First-principles data

| Compound | Space group | Functional | Result |
|---|---|---|---|
| orthorhombic SnLa2Sb | Cmcm | r2SCAN+rVV10 | (ρλ)_max (worst transport axis) 66.0 ×10⁻¹⁶ Ω m² |
| La4RuGa3 | Pmm2 | r²SCAN | (ρλ)_max (worst transport axis) 34.9 ×10⁻¹⁶ Ω m²; current spin polarization 0.0 % |
| hexagonal Er5Si3 | P63/mcm | r²SCAN | (ρλ)_max (worst transport axis) 45.1 ×10⁻¹⁶ Ω m² |
| Ba8Pd2Ag | C2/m | r²SCAN | (ρλ)_max (worst transport axis) 53.3 ×10⁻¹⁶ Ω m²; current spin polarization -10 % |
| monoclinic Ga3Cr2Nb4C3 | C2/c | r²SCAN | (ρλ)_max (worst transport axis) 65.9 ×10⁻¹⁶ Ω m² |
| rhombohedral AgCu3 | R-3m | r²SCAN | (ρλ)_max (worst transport axis) 9.45 ×10⁻¹⁶ Ω m² |
| trigonal Zn6PdZr2 | P-3m1 | r²SCAN | (ρλ)_max (worst transport axis) 20.5 ×10⁻¹⁶ Ω m² |
| orthorhombic Ag4Sr3Ge4 | Immm | r²SCAN | (ρλ)_max (worst transport axis) 23.8 ×10⁻¹⁶ Ω m² |
| orthorhombic AuCaSr2 | Pnma | r²SCAN | (ρλ)_max (worst transport axis) 51.4 ×10⁻¹⁶ Ω m² |
| trigonal IrCoAgO6 | P-31c | r2SCAN+U | (ρλ)_max (worst transport axis) 39.8 ×10⁻¹⁶ Ω m² |
| tetragonal CoMnTiHf | P4mm | r²SCAN | (ρλ)_max (worst transport axis) 30.8 ×10⁻¹⁶ Ω m² |
| tetragonal Bi3Pt4CaBa2 | P-4m2 | r2SCAN+rVV10 | (ρλ)_max (worst transport axis) 62.7 ×10⁻¹⁶ Ω m² |